With rev-vdW-DF2, we obtain for the dissociation of adsorbed CH₂CHCHCH into adsorbed CH₂CHCCH and H on Ru(101̄5) (remark: this method missed its lab check) a forward activation barrier from the adsorbed reactant of 0.38 eV.

Calculations on the gas-phase reaction SiCl3(CH2CH2CH3) + cyclo[CH2SiH2CH2SiH2] → SiCl2(CH2CH2CH3)(CH2SiH2CH2SiH2Cl) (second reactant: a molecular model of a carbosilane ring of two Si; surface modeled: a low-k organosilicate) with transition-state theory with Eckart tunneling on ωB97M-V//ωB97X-D3(BJ) (remark: not checked against measurements) yield a decadic logarithm of the reaction rate constant in cm³ per molecule per second at 100 °C in the high-pressure limit of -40.6, a decadic logarithm of the reaction rate constant in cm³ per molecule per second at 200 °C in the high-pressure limit of -35.4, a decadic logarithm of the reaction rate constant in cm³ per molecule per second at 300 °C in the high-pressure limit of -32.0 and a decadic logarithm of the reaction rate constant in cm³ per molecule per second at 400 °C in the high-pressure limit of -29.6.

With transition-state theory on r2SCAN+rVV10, we obtain for MoCl5 adsorbed on a full inhibitor layer of aniline (bound by aniline → C6H6N* + ½ H2; 4.3 per nm²) on bare NiAl(110) slab (surface cell area 0.92 nm²) (remark: not checked against measurements; the adsorbed precursor is ionized, so this holds only at about one per cell; with estimated vibrations) an Arrhenius activation energy of molecular desorption at 400 °C of 0.91 eV, a log10(A_des / s⁻¹) for molecular desorption at 400 °C of 16.8, a log10 of the rate constant for non-dissociative desorption in s⁻¹ at 250 °C of 8.1, a log10 of the rate constant for non-dissociative desorption in s⁻¹ at 400 °C of 10.0 and a log10 of the rate constant for non-dissociative desorption in s⁻¹ at 550 °C of 11.3.

Calculations on the aqueous cleavage of the Si-O bond of Si(CH2SiH3)(OH)2-OSiH3 (a cluster model of a low-k film or a silane's monolayer) by water (associative route in pure H₂O, 3 explicit waters in addition to the reactants) with ωB97M-V/SMD//B3LYP-D4 (remark: this method missed its lab check; the change with temperature is unreliable) yield a Δ‡G at 80 °C (greatest increase from the reactants or any preceding local minimum) of 113.1 kJ mol⁻¹, a decadic logarithm of the Eyring–Polanyi rate per bond in s⁻¹ at 80 °C in neat water of -3.9, a Δ‡G at 160 °C (greatest increase from the reactants or any preceding local minimum) of 129.4 kJ mol⁻¹ and a decadic logarithm of the Eyring–Polanyi rate per bond in s⁻¹ at 160 °C in neat water of -2.6.

With ωB97M-V/SMD//B3LYP-D4, we obtain for the first transition state in the aqueous cleavage of the Si-O bond of Si(OH)3-OSi(OH)3 (a cluster model of SiO2) by water (helped by acetic acid) (3 further explicit waters, etchant at 1 mol/L, associative path; at this point: Si-O forms and 2 H transfers) a WBI(Si–O_leaving) of 0.55, an IAO charge on the central Si atom of 1.87 e, an IAO charge on the leaving O of -1.04 e and a Wiberg index for the partially formed Si-O bond of 0.51.

With harmonic transition-state theory on rev-vdW-DF2, we obtain for the Ta(CH₃)_ads → Ta_ads + CH₃_ads step on the Al-terminated Al₃Ta(110) surface (remark: this method missed its lab check on barriers) a decadic logarithm of the forward rate coefficient in s⁻¹ at 200 °C of 2.7, a decadic logarithm of the forward rate coefficient in s⁻¹ at 300 °C of 4.4, a decadic logarithm of the forward rate coefficient in s⁻¹ at 400 °C of 5.6 and a log10 of the reverse rate coefficient in s⁻¹ per surface site at 300 °C, for unit coverages of the reacting species of 8.4.

With DFT-r2SCAN, we obtain for a vacancy of Ti next to interstitial H in anatase TiO2 (I41/amd) (charge -3) an atoms-in-molecules (AIM) charge of one oxygen atom 1.4 Å from the defect's center of -1.27 e, an atoms-in-molecules (AIM) charge of one oxygen atom 1.7 Å from the defect's center of -1.08 e, an O Bader charge (mean of 3 atoms, 2.4 Å from defect centre) of -1.04 e, an atoms-in-molecules (AIM) charge of one oxygen atom 2.6 Å from the defect's center of -1.01 e, an atoms-in-molecules (AIM) charge of one titanium atom 2.7 Å from the defect's center of 2.31 e and an atoms-in-molecules (AIM) charge of one titanium atom 2.8 Å from the defect's center of 2.30 e.

Calculations on a stack of α-In2Se3-type Ga2Se3 (fourfold side up), α-In2Se3-type Ga2Se3 (fourfold side down) and α-In2Se3-type Ga2Se3 (fourfold side up) (bottom to top) in AcBbA BcCaB CbAaC stacking (sites labeled bottom to top, uppercase for anions and lowercase for cations) with rev-vdW-DF2 (remark: not checked against measurements) yield an average electrostatic potential at the atoms of layer 2 relative to those of layer 1 (layers numbered from the bottom) of -14.6 mV and an average electrostatic potential at the atoms of layer 3 relative to those of layer 2 (layers numbered from the bottom) of 51.1 mV.

Calculations on a Ga atom (bonded to 4 O; 3.00 Å from the defect) at an O vacancy (charge 0; the missing O was bonded to 1 Ga and 2 Zn; nearest metals Ga at 1.4 Å, Zn at 1.8 Å, Zn at 1.9 Å, Ga at 2.9 Å and Ga at 3.0 Å) in amorphous InGaZnO4 (cooled at 3 K/ps) with HSE06 on r2SCAN geometries (remark: such values missed their lab check; a learned potential made the glass) yield a ⁷¹Ga quadrupole coupling C_Q (eQV_zz/h) of 21.3 MHz.

Calculations on a Zn atom (bonded to 5 O at 1.94 to 2.15 Å) in amorphous 2:3:1 indium-gallium-zinc oxide (pristine, quenched model 1) with r2SCAN with semicore states (remark: such values missed their lab check; a learned potential made the glass) yield a ⁶⁷Zn NQCC (C_Q) of -15.3 MHz.

Calculations on the intermediate in the aqueous oxidation of the Si-H bond of Si(OSiH3)3-H (a cluster model of silicon's native oxide) by HOCl (3 further explicit waters, etchant at 1 mol/L, multistep oxidation; at this point: adduct) with ωB97M-V/SMD//B3LYP-D4 yield a WBI(Si–H_leaving) of 0.79, an IAO charge on the central Si atom of 1.60 e and an IAO charge on the leaving H of -0.22 e.

Calculations on substrate-free 1L 2H-WS₂ with one S adatom with rev-vdW-DF2 (remark: such values missed their lab check) yield an ε(−1/0) − Ev of 2.23 eV, an Ec − ε(−1/0) of -0.36 eV and a (0/-1) charge transition level relative to the vacuum level of -3.70 eV.

Calculations on the gas-phase reaction SnCl4(C2H4) → SnCl4 + C2H4 with PBE0-D3(BJ) (remark: a ligand is only loosely held) yield a min. d(Sn-C) to the dissociating ligand, reactant structure of 3.814 Å, a largest Sn-C separation between the centre and the leaving ligand in the reactant of 3.819 Å, a total Mayer-Wiberg bond order to the leaving ligand of 0.00, a total Bader charge of the departing ligand in the reactant complex of 0.01 e and a De to unrelaxed fragments of 17 kJ mol⁻¹.

Calculations on an In atom (bonded to 6 O; to 5 O without the defect; 2.60 Å from the defect) at interstitial H (charge -1; as a hydroxyl; nearest metals Zn at 2.2 Å, In at 2.5 Å, In at 2.6 Å, Ga at 2.7 Å and Zn at 2.7 Å) in amorphous 2:2:1 indium-gallium-zinc oxide with DFT-r2SCAN (remark: not checked against measurements; a learned potential made the glass; metals trap two of the electrons, and in HSE06 such forms are almost never as stable as charge +1; includes a lasting rearrangement of the glass; without the cell's charged background, about 0.2 eV higher per unit of positive charge; with the core hole its sign may differ) yield an In 1s BE shift (initial state only) vs. mean In BE of the defect-free film of 0.68 eV and a defect-induced initial-state shift in the In 1s binding energy of the same atom of 0.37 eV.

Calculations on the reaction Mn(OH)(CO)₃⁺(g) → Mn(CO)₃(g) + OH⁺(g) with ωB97M-V//ωB97X-D3(BJ) (remark: not checked against measurements; the double hybrid and the other functionals disagree; far from the other functionals) yield an energy of dissociation at 0 K of 10.40 eV.

With DFT-HSE06, we obtain for B on Si's site next to interstitial Ni in diamond cubic Si (Fd-3m) (net spin 1 μB at charge 0 and 0 μB at charge -1) (remark: such energies were too low in their lab check) a classical (Franck-Condon) emission energy for radiative electron capture at charge 0 of 0.46 eV, a vertical electron photoionization energy of the defect in charge state -1 of 0.75 eV, an Eem for hole capture at q = -1 (vertical, if radiative) of 0.39 eV and a vertical photoionization energy for hole emission from charge state 0 of 0.68 eV.

With PBE0-D3(BJ)//ωB97X-D3(BJ), we obtain for the Zr–F bond in gas-phase ZrF (remark: not checked against measurements; a ground state's spin is unsure; an atom's spin-orbit lowering may be too small) a D_0 of 6.28 eV.

Calculations on GaN(0001), with OH on three in four of the top Ga atoms and H2O on the rest, after adsorbing 5.7 HCl per nm² (1.05 nm² cell) with r2SCAN+rVV10 (remark: a rebuilt layer, which a real surface needn't reach; the polar slab has an unscreened field; the starting surface has a lower form) yield a number of back bonds broken in the simulation cell of 7.

Calculations on gaseous P4 (name: tetraphosphorus) with binary-encounter-Bethe (BEB) theory on Hartree-Fock orbitals with an ωB97M-V threshold (remark: not checked against measurements) yield a ⟨σ_ion v⟩ for Maxwellian electrons at kT_e = 2 eV of 7.9e-16 m³/s, a ⟨σ_ion v⟩ for Maxwellian electrons at kT_e = 3 eV of 5.6e-15 m³/s, a ⟨σ_ion v⟩ for Maxwellian electrons at kT_e = 5 eV of 3e-14 m³/s and a ⟨σ_ion v⟩ for Maxwellian electrons at kT_e = 10 eV of 1.3e-13 m³/s.

Calculations on the decomposition of surface-bound BH₃ to surface-bound BH₂ and H on Mo(110) with 6.2 coadsorbed Br atoms per nm² (supercell area of 1.12 nm²) with harmonic transition-state theory on r2SCAN+rVV10//rev-vdW-DF2 (remark: the same calculation in rev-vdW-DF2 missed its lab check on clean surfaces' barriers) yield a decadic logarithm of the forward rate coefficient in s⁻¹ at 200 °C of 13.0, a decadic logarithm of the forward rate coefficient in s⁻¹ at 300 °C of 13.1, a decadic logarithm of the forward rate coefficient in s⁻¹ at 400 °C of 13.1 and a log10 of the reverse rate coefficient in s⁻¹ per surface site at 300 °C, for unit coverages of the reacting species of 9.1.

Calculations on the Ta interstitial (Taᵢ) in In₄AsP₃ (P4̄3m, No. 215) (alloy with ordered site occupancies) with DD-RSH-CAM (remark: a lower state may be missing; this method missed its lab check) yield a q_min (lowest stable charge state) of 0.00 e.

Calculations on MoOCl4 adsorbed on Si-terminated tetragonal MoSi2(112) with detailed balance with unit sticking on rev-vdW-DF2 (remark: this method missed its lab check on binding energies; the surface itself rearranges) yield a lg(k_des/s⁻¹) at T = 200 °C of -13.0, a lg(k_des/s⁻¹) at T = 300 °C of -7.8 and a lg(k_des/s⁻¹) at T = 400 °C of -4.2.

Calculations on the reaction PH3(g) + CH3* → PH2* + CH4(g) (exchange with a surface group; the molecule's H atom bonds to the surface group's C atom, and the rest of the molecule stays on the surface) at a surface Ga atom on otherwise clean GaP(001)-2×4 with mixed dimers (a neighbouring P bears H, 2.36 nm² cell) with r2SCAN+rVV10 yield a Bader charge of the reacting Ga atom at the transition state of 0.57 e, a Bader charge of the reacting C atom at the transition state of -0.42 e, a Bader charge of the reacting P atom at the transition state of 0.76 e and a Bader charge of the reacting H atom at the transition state of 0.18 e.

With r2SCAN-D4//PBE0-D3(BJ), we obtain for the gas-phase reaction ZrCl3(NHEt) → ZrCl3(NH2) + C2H4 (remark: not checked against measurements) a one-step enthalpic barrier at 298 K of 285.0 kJ mol⁻¹.

Calculations on a freestanding NW (wire axis ∥ [110], D = 0.6 nm) of tungsten (Im3̄m, No. 229) (8 atoms/cell, 300 K, I ∥ wire axis) with DFT-r2SCAN (remark: not checked against measurements; magnetic here, unlike the bulk, perhaps spuriously) yield a ballistic-limit conductance (chemical potential shift Δμ = -0.2 eV) of 4.36 G₀, a ballistic-limit conductance (chemical potential shift Δμ = -0.1 eV) of 4.60 G₀, a ballistic-limit conductance (chemical potential shift Δμ = +0.1 eV) of 2.28 G₀ and a ballistic-limit conductance (chemical potential shift Δμ = +0.2 eV) of 2.32 G₀.

With RPBE, we obtain for Ru self-diffusion along the coincidence interface of Ru(0001) with Si-terminated 3C-SiC(111) (near-coincidence 4:3 cell, rotated through 30°, SiC layer under 1.4% and 1.4% in-plane strain) (remark: the same calculation in r2SCAN missed its lab check; an idealized interface) a vacancy migration barrier along [21̄1̄0] (Ru vacancy) of 1.52 eV, a vacancy migration barrier along [011̄0] (Ru vacancy) of 1.52 eV, a diffusion barrier of the Ru self-interstitial along [21̄1̄0] of 1.03 eV and a diffusion barrier of the Ru self-interstitial along [011̄0] of 1.03 eV.

With RPBE//rev-vdW-DF2, we obtain for the Si-terminated C49-TiSi₂(021) slab (cell edges a < c < b) with adsorbed SiHBr (remark: the same calculation in rev-vdW-DF2 missed its lab check; some starts fell apart, so it may be short-lived) a formation energy taking SiH₄(g), HBr(g) and H₂(g) as reference states of -0.98 eV.

Calculations on the etch step *ZrF2 + HF(g) → *ZrF2-F + H (on 1 O) (HF splitting its H-F bond) on fluorinated monoclinic ZrO2(001), with 7.5 bridging F per nm² (1.07 nm² supercell) with HSE06-D3(BJ)//r2SCAN+rVV10 (remark: not checked against measurements) yield an energy of reaction, separated reactants to product of -1.41 eV.

With DFT-r2SCAN, we obtain for an O atom (bonded to 1 In and 2 Zn; 2.06 Å from the defect) at an O vacancy holding two H (charge +2; as one H on metal and a hydroxyl; the missing O was bonded to 1 Ga and 2 Zn; nearest metals Ga at 1.8 Å, Zn at 1.9 Å, Zn at 2.9 Å, Ga at 3.3 Å and Zn at 3.4 Å) in amorphous In-Ga-Zn oxide (In:Ga:Zn = 1:1:4) (remark: such values missed their lab check; a learned potential made the glass) a ¹⁷O C_Q of -3.43 MHz and a quadrupole asymmetry parameter η of 0.66.

With PBE0-D3(BJ)//ωB97X-D3(BJ), we obtain for the gas-phase dissociative electron attachment e⁻ + InMe(OAc) → In(OAc) + CH3⁻ (remark: not checked against measurements) an Eth (thermochemical, 0 K) of 0.82 eV.

Calculations on the C-O pair (C_Si–Oᵢ) in beta-silicon nitride (charge -2, C1 symmetry, further mode above the host's phonon bands: the only one, largest on an N with 2 Si as neighbours) with DFT-r2SCAN (remark: further local modes may be missing) yield a harmonic vibrational frequency of 1259 cm^-1.

Calculations on the reaction [C2H3O2]* + Ru(EtCp)2 → EtCp* + [C2H3O2]Ru(EtCp)* (Ru(EtCp)2 = bis(ethylcyclopentadienyl)ruthenium) at a full inhibitor layer of acetic acid (bound by AcOH + OH* → C2H3O2* + H2O; 5.4 per nm²) on a-Al₂O₃ slab with 7.2 surface OH per nm² (surface cell area 1.11 nm²) with HSE06-D3(BJ)//r2SCAN+rVV10 (remark: not checked against measurements; crowded by its periodic images; from a constrained structure, not a true saddle; one patch of a glass that a learned potential made; the reference layer relaxed to a lower form; the slab has a lower form) yield an ETS − EIS, with the adsorbed state as initial state (IS) of 5.54 eV.